First-principles data

In experiments on undoped Bi2Fe4O9 (mullite-type, Pbam), the optical gap is 2.13 eV (powder, direct transition, calcined above 873 K, diffuse reflectance). With HSE06, we obtain for S substituting for O (site 3 of 4) in Bi2Fe4O9 in Pbam (1 in 18) (remark: not the ground state) a calculated max. energy gap near E$_{F}$ of 2.262 eV, a calculated HOMO-LUMO energy gap ΔE$_{HL}$ of 2.262 eV, a M$_{tot}$ per cell of 40 μ_B and a maximum site-projected spin moment of 4.187 μ_B. With LDA, we obtain for the (11-20) surface of CoAu3Al6 in P3m1 (4.2 Å film) an E$_{vac}$ − E$_{F}$ of 4.76 eV. With r2SCAN, we obtain for a N$_\text{C}^{0}$ center in C$_{2}$Hf$_{3}$N in P-3m1, No. 164 (54-atom supercell) a density of electronic states g(E) within roughly 0.4 eV on either side of the Fermi level of 0.158 states/eV per atom. With r2SCAN, we obtain for the (100) surface of Zr2AgAl in I4/mmm (4.3 Å film) an E$_{vac}$ − E$_{F}$ of 3.66 eV. With HSE06, we obtain for the MnN$_{3}$SrZr(110) surface in P2$_{1}$/m, No. 11 (9.0 Å thick film) a calculated band gap E$_{g}$ of 0.87 eV. With PET-MAD-S 1.6 (machine-learned potential), we obtain for F$_{6}$HgPb$_{2}$ in Immm, No. 71 a G$_{Hill}$ of 20.59 GPa, a Young's modulus (Voigt–Reuss–Hill average) of 56.92 GPa, a Hill-averaged Poisson ratio of 0.382, a speed of sound (longitudinal, polycrystalline) of 3.607 km/s, a transverse elastic wave velocity in the polycrystal of 1.575 km/s and a Debye temperature from elastic wave velocities of 209.2 K. Calculations on a N$_\text{O}$ center in CdNa$_{2}$O$_{4}$Ti in I-4, No. 82 (site fraction 1/16) with r2SCAN yield a lattice parameter a of 5.105 Å, a unit-cell parameter c of 9.271 Å, a mean nearest-neighbor distance d$_{NN}$ of the dopant site of 1.934 Å and a volume change per atom of 0.817 %. With PET-MAD-S 1.6 (machine-learned potential), we obtain for an Al$_\text{Hf}^{0}$ center in AlAuHf in P31m, No. 157 (relative to the pure elements, supercell of 27 atoms) a formation energy of 0.95 eV.